[LAK on r2SCAN geometries] amorphous In-Ga oxide (In:Ga = 1:5), O atom (bonded to 1 In and 2 Ga; 1.59 Å from the defect) at an O vacancy (charge +2; the missing O was bonded to 3 Ga; nearest metals Ga at 1.8 Å, Ga at 2.3 Å, Ga at 2.4 Å, Ga at 2.5 Å and In at 3.5 Å) (remark: such values missed their lab check; a learned potential made the glass): quadrupole coupling C_Q of ¹⁷O = 4.29 MHz
[LAK on r2SCAN geometries] amorphous In-Ga-O with In:Ga = 1:2, O atom (bonded to 1 In and 2 Ga; 1.94 Å from the defect) at interstitial H (charge -1; as a hydroxyl; nearest metals Ga at 2.3 Å, In at 2.5 Å, In at 2.5 Å, In at 2.8 Å and Ga at 3.1 Å) (remark: such values missed their lab check; a learned potential made the glass; metals trap two of the electrons, and in HSE06 such forms are almost never as stable as charge +1; includes a lasting rearrangement of the glass): quadrupole coupling C_Q of ¹⁷O = 4.04 MHz
[HSE06 on r2SCAN geometries] amorphous In-Zn-O with In:Zn = 2:1, O atom (of a hydroxyl; neighbours Zn at 1.96 Å (which has 4 O), In at 2.18 Å (6 O); H at 0.979 Å; 0.98 Å from the defect) at interstitial H (charge +1; as a hydroxyl; nearest metals Zn at 2.4 Å, Zn at 2.5 Å, In at 2.6 Å, Zn at 2.6 Å and Zn at 3.0 Å) (remark: such values missed their lab check; a learned potential made the glass): quadrupole coupling C_Q of ¹⁷O = -5.68 MHz, field-gradient asymmetry η = 0.68
[r2SCAN] amorphous Ga-Zn-O with Ga:Zn = 1:5, O atom (bonded to 4 Zn; 3.12 Å from the defect) at an O vacancy holding two H (charge 0; as two H on metals; the missing O was bonded to 4 Zn; nearest metals Zn at 2.0 Å, Zn at 2.1 Å, Zn at 2.4 Å, Zn at 2.8 Å and Zn at 2.9 Å) (remark: such values missed their lab check; a learned potential made the glass; includes a lasting rearrangement of the glass): quadrupole coupling C_Q of ¹⁷O = -2.53 MHz, field-gradient asymmetry η = 0.51
[r2SCAN] amorphous In-Ga oxide (In:Ga = 1:1), O atom (bonded to 2 In and 1 Ga; 3.18 Å from the defect) at an O vacancy (charge 0; the missing O was bonded to 2 In and 2 Ga; nearest metals In at 2.0 Å, Ga at 2.0 Å, Ga at 2.4 Å, In at 2.9 Å and In at 3.4 Å) (remark: such values missed their lab check; a learned potential made the glass): quadrupole coupling C_Q of ¹⁷O = 5.46 MHz, field-gradient asymmetry η = 0.21
[HSE06 on r2SCAN geometries] amorphous In-Zn-O with In:Zn = 1:5, O atom (bonded to 1 In and 3 Zn; 2.74 Å from the defect) at an O vacancy with one H 2.3 Å away (charge -1; as H on metal; the missing O was bonded to 1 In and 4 Zn; the metals nearest to the vacant site are Zn at 1.5 Å, Zn at 1.7 Å, Zn at 2.0 Å, Zn at 2.4 Å and In at 2.4 Å) (remark: such values missed their lab check; a learned potential made the glass; it may ionize in a larger cell; metals trap two of the electrons, and in HSE06 such forms are almost never as stable as charge +1): quadrupole coupling C_Q of ¹⁷O = 1.85 MHz
[HSE06 on r2SCAN geometries] amorphous In-Ga-Zn-O (In:Ga:Zn = 2:3:1), O atom (bonded to 2 In and 2 Ga; 3.72 Å from the defect) at an O vacancy (charge 0; the missing O was bonded to 1 In and 2 Ga; nearest metals Ga at 1.6 Å, Ga at 1.6 Å, In at 2.3 Å, Ga at 3.5 Å and Ga at 3.8 Å) (remark: such values missed their lab check; a learned potential made the glass): quadrupole coupling C_Q of ¹⁷O = 2.81 MHz
[r2SCAN] amorphous Ga-Zn-O with Ga:Zn = 5:1, O atom (bonded to 2 Ga and 1 Zn at 1.85 to 2.00 Å) (the lower in coupling of 2 such), defect-free, quenched sample 7 (remark: such values missed their lab check; a learned potential made the glass): quadrupole coupling C_Q of ¹⁷O = 5.16 MHz, field-gradient asymmetry η = 0.29
[HSE06 on r2SCAN geometries] amorphous In-Ga-Zn-O (In:Ga:Zn = 2:1:1), O atom (bonded to 2 In and 2 Zn; 2.47 Å from the defect) at an O vacancy with one H 2.6 Å away (charge -1; as H on metal; the missing O was bonded to 1 In, 1 Ga and 2 Zn; the metals nearest to the vacant site are Ga at 1.6 Å, In at 1.7 Å, Zn at 2.2 Å, Zn at 2.3 Å and Zn at 3.6 Å) (remark: such values missed their lab check; a learned potential made the glass; metals trap two of the electrons, and in HSE06 such forms are almost never as stable as charge +1): quadrupole coupling C_Q of ¹⁷O = 1.97 MHz
[r2SCAN] amorphous Ga-Zn-O with Ga:Zn = 2:1, O atom (bonded to 2 Ga and 1 Zn; 3.60 Å from the defect) at interstitial H (charge -1; as a hydroxyl; nearest metals Ga at 2.4 Å, Zn at 2.7 Å, Ga at 2.8 Å, Ga at 3.0 Å and Ga at 3.0 Å) (remark: such values missed their lab check; a learned potential made the glass; metals trap two of the electrons): quadrupole coupling C_Q of ¹⁷O = 5.73 MHz, field-gradient asymmetry η = 0.14
[r2SCAN] amorphous In-Ga-Zn-O (In:Ga:Zn = 1:3:2), O atom (bonded to 1 In and 3 Ga at 1.89 to 2.21 Å), defect-free, quenched sample 6 (remark: such values missed their lab check; a learned potential made the glass; the sign means little, as η is near 1): quadrupole coupling C_Q of ¹⁷O = 3.53 MHz, field-gradient asymmetry η = 0.93
[LAK on r2SCAN geometries] amorphous Ga-Zn oxide (Ga:Zn = 1:1), O atom (bonded to 1 Ga and 3 Zn; to 1 Ga and 2 Zn without the defect; 3.16 Å from the defect) at interstitial H (charge -1; as H on metal; nearest metals Zn at 1.6 Å, Zn at 1.6 Å, Ga at 2.7 Å, Ga at 3.0 Å and Ga at 3.4 Å) (remark: such values missed their lab check; a learned potential made the glass; usually not the lowest form at this charge; includes a lasting rearrangement of the glass): quadrupole coupling C_Q of ¹⁷O = 3.24 MHz
[LAK on r2SCAN geometries] amorphous In-Ga-Zn-O (In:Ga:Zn = 1:3:6), O atom (bonded to 4 Zn; 3.99 Å from the defect) at interstitial H (charge +1; as a hydroxyl; nearest metals Zn at 2.4 Å, Zn at 2.4 Å, Zn at 2.6 Å, Ga at 2.8 Å and Zn at 2.8 Å) (remark: such values missed their lab check; a learned potential made the glass; includes a lasting rearrangement of the glass): quadrupole coupling C_Q of ¹⁷O = -2.28 MHz
[r2SCAN] amorphous In-Ga-Zn-O (In:Ga:Zn = 1:4:1), O atom (neighbours Ga at 1.86 Å (which has 4 O), Ga at 1.87 Å (4 O), In at 2.10 Å (4 O); 2.46 Å from the defect) at interstitial H (charge -1; as H on metal; nearest metals Ga at 1.8 Å, In at 1.9 Å, Ga at 2.8 Å, Ga at 3.0 Å and Zn at 3.2 Å) (remark: such values missed their lab check; a learned potential made the glass; usually not the lowest form at this charge): quadrupole coupling C_Q of ¹⁷O = 3.19 MHz, field-gradient asymmetry η = 0.37
[LAK on r2SCAN geometries] Ga2O3 (amorphous), O atom (bonded to 3 Ga; 2.41 Å from the defect) at an O vacancy with one H 2.6 Å away (charge -1; as H on metal; the missing O was bonded to 4 Ga; the metals nearest to the vacant site are Ga at 1.5 Å, Ga at 1.8 Å, Ga at 2.3 Å, Ga at 2.3 Å and Ga at 3.3 Å) (remark: such values missed their lab check; a learned potential made the glass; metals trap two of the electrons): quadrupole coupling C_Q of ¹⁷O = 5.36 MHz
[r2SCAN] amorphous In-Ga-Zn oxide (In:Ga:Zn = 10:1:1), O atom (bonded to 3 In and 1 Ga at 1.85 to 2.40 Å), defect-free, quenched sample 6 (remark: such values missed their lab check; a learned potential made the glass): quadrupole coupling C_Q of ¹⁷O = -2.76 MHz, field-gradient asymmetry η = 0.29
[LAK on r2SCAN geometries] amorphous In-Ga-Zn oxide (In:Ga:Zn = 1:1:4), O atom (bonded to 1 In, 1 Ga and 1 Zn; 3.15 Å from the defect) at an O vacancy (charge 0; the missing O was bonded to 3 Zn; nearest metals Zn at 1.6 Å, Zn at 1.7 Å, Zn at 2.1 Å, Zn at 3.0 Å and Zn at 3.0 Å) (remark: such values missed their lab check; a learned potential made the glass): quadrupole coupling C_Q of ¹⁷O = 3.66 MHz
[r2SCAN] amorphous In-Ga-Zn oxide (In:Ga:Zn = 5:1:6), O atom (bonded to 5 In; to 3 In without the defect; 2.55 Å from the defect) at an O vacancy with one H 2.4 Å away (charge -1; as H on metal; the missing O was bonded to 1 In and 2 Zn; the metals nearest to the vacant site are Zn at 1.5 Å, Zn at 1.6 Å, In at 2.4 Å, Zn at 2.8 Å and Zn at 2.9 Å) (remark: such values missed their lab check; a learned potential made the glass; it may ionize in a larger cell; metals trap two of the electrons, and in HSE06 such forms are almost never as stable as charge +1): quadrupole coupling C_Q of ¹⁷O = 1.51 MHz, field-gradient asymmetry η = 0.54
[r2SCAN] In2O3 (amorphous), O atom (bonded to 4 In; 3.14 Å from the defect) at an O vacancy holding two H (charge 0; as two H on metals; the missing O was bonded to 4 In; nearest metals In at 2.1 Å, In at 2.2 Å, In at 2.4 Å, In at 2.9 Å and In at 3.9 Å) (remark: such values missed their lab check; a learned potential made the glass): quadrupole coupling C_Q of ¹⁷O = 3.23 MHz, field-gradient asymmetry η = 0.48
[r2SCAN] amorphous In-Zn-O with In:Zn = 5:1, O atom (bonded to 4 In at 2.10 to 2.24 Å), defect-free, quenched sample 7 (remark: such values missed their lab check; a learned potential made the glass): quadrupole coupling C_Q of ¹⁷O = -2.03 MHz, field-gradient asymmetry η = 0.59
[r2SCAN] amorphous In-Ga-Zn-O (In:Ga:Zn = 4:1:1), O atom (bonded to 3 In and 1 Ga at 1.93 to 2.26 Å), defect-free, quenched sample 5 (remark: such values missed their lab check; a learned potential made the glass): quadrupole coupling C_Q of ¹⁷O = -2.34 MHz, field-gradient asymmetry η = 0.58
[r2SCAN] amorphous In-Ga-Zn-O (In:Ga:Zn = 1:2:1), O atom (bonded to 3 In; to 3 In and 1 Zn without the defect; 3.51 Å from the defect) at an O vacancy holding one H (charge +1; as H on metal; the missing O was bonded to 2 Ga and 1 Zn; nearest metals Ga at 1.7 Å, Zn at 2.2 Å, Ga at 2.9 Å, Ga at 3.0 Å and Zn at 3.3 Å) (remark: such values missed their lab check; a learned potential made the glass; includes a lasting rearrangement of the glass): quadrupole coupling C_Q of ¹⁷O = 4.06 MHz, field-gradient asymmetry η = 0.37
[r2SCAN] amorphous Ga-Zn-O with Ga:Zn = 1:2, O atom (bonded to 1 Ga and 2 Zn; 2.50 Å from the defect) at an O vacancy (charge 0; the missing O was bonded to 2 Ga and 1 Zn; nearest metals Zn at 1.5 Å, Ga at 1.9 Å, Ga at 2.4 Å, Ga at 2.9 Å and Zn at 3.2 Å) (remark: such values missed their lab check; a learned potential made the glass; includes a lasting rearrangement of the glass): quadrupole coupling C_Q of ¹⁷O = 4.51 MHz, field-gradient asymmetry η = 0.08
[r2SCAN] amorphous In-Ga-Zn-O (In:Ga:Zn = 3:2:1), O atom (bonded to 2 In, 1 Ga and 1 Zn; 3.79 Å from the defect) at an O vacancy with one H 2.0 Å away (charge -1; as H on metal; the missing O was bonded to 3 In and 1 Ga; the metals nearest to the vacant site are Ga at 1.8 Å, In at 1.8 Å, In at 2.2 Å, In at 2.4 Å and Ga at 3.8 Å) (remark: such values missed their lab check; a learned potential made the glass; it may ionize in a larger cell; metals trap two of the electrons, and in HSE06 such forms are almost never as stable as charge +1): quadrupole coupling C_Q of ¹⁷O = -2.71 MHz, field-gradient asymmetry η = 0.76